Calculated properties

formula	symmetry	case	experiment	method	remark	result
SnCu2S3	#44	biaxially strained by +2% in the (001) plane, cell otherwise fixed	-	MACE-MPA-0 (machine-learned potential)	-	energy relative to the unstrained cell 6.433 meV/atom; mean in-plane stress, positive in tension 2.403 GPa
SnCdCu2SSe3	#8	under uniaxial strain of +3% in the [010] direction	-	r²SCAN	-	lattice constant a 8.181 Å; lattice constant b 8.428 Å; lattice constant c 6.874 Å; density 5.447 g/cm³; mean distance to the nearest neighbour 2.407 Å; shortest distance from Cu to its first shell of neighbours 2.290 Å
Ga4As2PSb	#82	-	-	BEEF-vdW	doubtful: the gap is so narrow that the bands may be crossed or inverted	calculated band gap 0.10 eV
ZnCu2GeS2Se2	#42	-	-	r²SCAN	-	lowest optical phonon at the zone centre (negative if imaginary) 69.97 cm⁻¹; mean lattice thermal conductivity at 300 K 6.673 W/(m K); mean lattice thermal conductivity at 300 K with a single isotope of each element 6.751 W/(m K)
Si3H12GaN	#160	-	-	HSE06+D3	-	calculated band gap 5.63 eV
In3P2As	#164	+1% strain along [0001], no Poisson relaxation	-	GGA-PBEsol	-	calculated band gap 0.00 eV
BaKAs	#194	-	-	r²SCAN	-	energy of formation -1.00 eV per atom
PbRbBr3	#62	-	-	r2SCAN-L	doubtful: it includes the strain energy of another functional's geometry	energy of formation -1.54 eV per atom
VCrW	Fmm2	-	-	RPA@r2SCAN	-	energy of mixing from V2W and Cr2W in the I4/mmm structure -76.98 meV/atom
Al2Ga2SrBa	#99	-	-	BEEF-vdW	-	volume 27.0 Å³ per atom
Ni3Fe	#123	in the unit cell of FePt3	unstrained Ni3Fe (Cu3Au type, Pm-3m): saturation moment per atom = 1.2 μB (ordered, approximate)	GGA-PBEsol	-	net moment 0.15 μB per atom
AgCu5Si	#123	-	-	optB88-vdW	-	volume 13.8 Å³ per atom
PdNiHfMg	#35	-	-	r²SCAN	-	density 9.341 g/cm³; mean distance to the nearest neighbour 2.706 Å; lattice constant a 4.504 Å; lattice constant b 13.55 Å; lattice constant c 6.428 Å; mean distance from Pd to its 14 nearest neighbours 2.958 Å
Al2BaSe4	#87	-	-	HSE	-	calculated band gap 3.72 eV
SiGeS4	#88	-	-	HSE06+D3(BJ)	without LO-TO splitting	top optical phonon 614 cm⁻¹
InCd2Pd9	#164	-	-	PET-MAD-S 1.6 (machine-learned potential)	-	transverse speed of sound in a polycrystal 1.824 km/s; elastic Debye temperature 243.8 K
Al4Pt3Co	#146	under 1.5 GPa pressure	-	PET-OMat-S (machine-learned potential)	without LO-TO splitting	top optical phonon 365 cm⁻¹
LiAu3	#123	-	-	GGA-PBEsol	-	lowest optical phonon at the zone centre (negative if imaginary) 48.37 cm⁻¹; resistivity from phonons at 300 K (in the basal plane) 3.261 μΩ cm; resistivity from phonons at 300 K (along c) 8.150 μΩ cm; electron-phonon coupling constant λ 0.247; electrons' mean free path at 300 K 25.48 nm
Be4Hg2S3Se3	#156	-	-	HSE	-	energy of formation -0.69 eV per atom
Li4Cs4PoTe3	#107	-	-	HSE	-	calculated band gap 2.84 eV
ZrHfLu4N6	#12	-	-	SOGGA11	doubtful: it includes the strain energy of another functional's geometry	energy of mixing from Lu2HfN3 and Lu2ZrN3 in the P-3m1 structure -0.763 meV/atom
V5NbN3	#8	-	-	DFT-LDA	doubtful: it includes the strain energy of another functional's geometry	energy of formation -1.23 eV per atom
V2W5Nb	#139	-	-	r2SCAN+SOC	-	density of states within about 0.2 eV of the Fermi level 0.526 states/eV per atom
BiCoTi	#216	-	-	r²SCAN	-	bulk modulus 136 GPa
Sn2Rh3Ca	#183	-	-	SOGGA	-	energy of formation -0.56 eV per atom
SnHf2GeO8	#35	-	-	LMBJ	-	hole mass (harmonic mean over directions) 2.190 m_e
half-Heusler CuMgBi	F-43m	at 3 GPa	-	SG4	without LO-TO splitting	top optical phonon 217 cm⁻¹
MoTa3	#63	in the unit cell of V3Mo	-	GGA-PBEsol	-	electron-phonon coupling constant λ 0.487; electrons' mean free path at 300 K 9.579 nm
BeAg2I2Br2	Fmm2	-	-	DFT-LDA	doubtful: it includes the strain energy of another functional's geometry	energy of mixing from BeAg2I4 and BeAg2Br4 in the I-42m structure -2.616 meV/atom
HgCdC4N4Se4	#82	-	-	DSH	-	calculated band gap 4.64 eV
TaNi6Cd	P4/mmm	-	-	r²SCAN	-	density 10.98 g/cm³; mean distance to the nearest neighbour 2.549 Å; lattice constant a 3.660 Å; lattice constant c 7.289 Å; mean distance from the Cd site to its 12 nearest neighbours 2.616 Å
trigonal GeSb4Te7	-	+2.4% strain along [1-100], no Poisson relaxation	-	r2SCAN+rVV10	without LO-TO splitting	top optical phonon 170 cm⁻¹